Simulation summary

Within r2SCAN, tetragonal lanthanum cobalt rhodium arsenide (La2Co3RhAs4) (space group P-4m2) is found to have a maximum spin moment within an atomic sphere of 1.48 μ_B.

rhombohedral magnesium aluminum vanadium oxide (MgAl4VO8) (space group R3m) was studied in r2SCAN+U, where its maximum spin moment within an atomic sphere equals 2.16 μ_B.

Within r2SCAN+U, orthorhombic LiMnPO4·H2O (space group Pna21) is found to have a maximum spin moment within an atomic sphere of 4.06 μ_B and an energy of the most stable non-altermagnetic spin configuration with respect to the most stable altermagnetic one of -1.4 meV per magnetic atom.

monoclinic silver copper fluoride (AgCuF3) (space group C2/m) was studied in r2SCAN+U, where its maximum spin moment within an atomic sphere equals 0.78 μ_B.

NaLiTcBr6 (space group P-31c) was studied in r2SCAN+rVV10, where its maximum spin moment within an atomic sphere equals 2.18 μ_B.

TiMnPd4 (space group C2/m) was studied in r2SCAN, where its maximum spin moment within an atomic sphere equals 4.01 μ_B.

orthorhombic CsVOF3 (space group Pbam) was studied in r2SCAN+U, where its maximum spin moment within an atomic sphere equals 0.73 μ_B and its energy of the most stable non-altermagnetic spin configuration with respect to the most stable altermagnetic one equals -7.4 meV per magnetic atom.

Within r2SCAN, orthorhombic Mg-Fe-Rh compound Mg3FeRh4 (space group Pmmm) is found to have a maximum spin moment within an atomic sphere of 3.43 μ_B.

Within r2SCAN, cubic Sr-La-Fe compound SrLa3Fe (space group Pm-3m) is found to have a maximum spin moment within an atomic sphere of 1.77 μ_B.

monoclinic manganese gold telluride (MnAuTe2) (space group P21/m) was studied in r2SCAN+rVV10, where its maximum spin moment within an atomic sphere equals 4.03 μ_B.

orthorhombic V-Cu-Al compound V6CuAl5 (space group Immm) was studied in r2SCAN, where its maximum spin moment within an atomic sphere equals 1.70 μ_B.

Within r2SCAN, monoclinic indium vanadium selenide (InVSe3) (space group P21/m) is found to have a maximum spin moment within an atomic sphere of 1.85 μ_B.